Calculated properties

1. dititanium nitride (P42/mnm, tetragonal), iodine at an interstitial site, p(HI) = p(H2) = 1 bar, assuming no compound formation: RPBE on rescaled r2SCAN geometries (remark: not checked against measurements; the lowest interstitial has a host atom off its site, which may take a high barrier to reach; in the undisturbed crystal it would dissolve less, bind to vacancies more strongly and perhaps move faster; the small cell strains the interstitial, raising its energy) base-10 logarithm of the solid solubility of iodine at 100 °C in atoms per matrix atom -100.4, base-10 logarithm of the solid solubility of iodine at 400 °C in atoms per matrix atom -58.0, base-10 logarithm of the solid solubility of iodine at 800 °C in atoms per matrix atom -38.3